According to ωB97M-V/C-PCM//B3LYP-D4, the aqueous-phase reaction of H3PO4 with SiH3–NHSiH3 (hydrogen-rich nitride or polysilazane cluster model) that breaks the Si–N bond (microsolvated by 3 extra waters, 1 mol/L etchant, associative route) (remark: this method missed its lab check; the change with temperature is unreliable; rough, as its top isn't a saddle; ωB97M-V's Si-N barriers are far below those from measured etch rates) has a log10 of the Eyring rate constant per bond (s⁻¹) at 80 °C and 1 M etchant of 2.6 and a log10 of the Eyring rate constant per bond (s⁻¹) at 160 °C and 1 M etchant of 2.7.
At the DD-r²SCAN level, a substitutional Si dopant paired with a C vacancy in cubic diamond (C) (total magnetic moment 2 μB for q = 0 and 1 μB for q = -1) (remark: such values missed their lab check) shows a free-to-bound emission linewidth at 0 K (electron capture in charge state 0) of 0.29 eV and a full width at half maximum of the emission band at 0 K for hole capture at charge -1 of 0.12 eV.
At the RPBE//rev-vdW-DF2 level, AlCl3 adsorbed on an Al/Ni-terminated NiAl(110) slab already carrying 3.0 Me-amd per nm² (1.64 nm² cell, Me-amd: N,N'-dimethylacetamidinate) (remark: the same calculation in rev-vdW-DF2 missed its lab check on clean surfaces) shows an E_ad (negative = bound) of 1.99 eV.
According to LAK on r²SCAN geometries, a Ga atom (bonded to 4 O; 3.53 Å from the defect) at an O vacancy with one H 2.2 Å away (charge -1; as H on metal; the missing O was bonded to 1 Ga and 3 Zn; the metals nearest to the vacant site are Zn at 1.5 Å, Zn at 1.9 Å, Zn at 2.1 Å, Ga at 2.3 Å and Ga at 3.4 Å) in amorphous Ga-Zn oxide (Ga:Zn = 1:1) (remark: such values missed their lab check; a learned potential made the glass; the structure isn't a minimum in HSE06; metals trap two of the electrons) has a C_Q(⁷¹Ga) of 10.6 MHz.
According to DFT (r2SCAN), titanium-doped Hf0.5Zr0.5O2, orthorhombic, space group Pbcn (No. 60), 12.5% cation-site doping (epitaxially strained to the (111) plane of the polar phase at +2% biaxial strain, in its own lowest-energy orientation, single Hf14Zr14Ti4O64 SQS) (remark: not checked against measurements) has a shortest lattice parameter of the pseudocubic cell of 4.988 Å, an intermediate pseudocubic lattice parameter of 5.168 Å and a longest pseudocubic axis of 5.542 Å.
According to r²SCAN-D4/SMD//B3LYP-D4, the aqueous cleavage of the Sn-O bond of Sn(CH3)2(OH)-OSn(OH)2CH3 (a cluster model of a tin-oxo resist) by HF2⁻ (3 further explicit waters, etchant at 1 mol/L, a path on which the metal first binds the new group) (remark: this method missed its lab check; no saddle was found, so a constrained structure stands in for it; includes the metal's uptake of water; the metal may hold too few waters; forms with a further bridge, which can be much lower, were left out) has a free energy of the second transition state (formation of the Sn–F bond) relative to the isolated reactants at 25 °C of -9.8 kJ/mol and a ΔG(TS4) vs. separated reactants (Sn–O cleavage, 25 °C) of -12.1 kJ/mol.
According to r²SCAN+rVV10, the etch step (*Ge)(*GeH)2Ge• + FNO(g) → (*Ge)(*GeH)2GeF + NO(g) (the dangling bond taking F from FNO) on (110)-oriented germanium in which every top surface atom carries one H atom (lateral cell size: 1.36 nm²) (remark: its k-points omit Γ, so the gap may be too wide) has a highest occupied level of the slab relative to the vacuum level before reaction of -4.88 eV, an E_LUMO − E_vac of the slab before reaction of -4.07 eV, a highest occupied orbital energy ε_HOMO of the slab relative to E_vac (post-step, any volatile product removed) of -5.18 eV and a lowest unoccupied orbital energy ε_LUMO of the slab relative to E_vac (post-step, any volatile product removed) of -3.05 eV.
According to rev-vdW-DF2, an ordered monolayer of the carboxylic acid C9H18O2 (R-COOH → RCOO* + H*, R = octyl, H* on a surface anion) on clean (100) facet of MgO (packing density 3.79 molecules/nm², 1 per supercell) (remark: this kind of calculation missed its lab check) has a monolayer thickness (top atom of the uncoated surface to top atom of the molecules, excluding H) of 9.4 Å.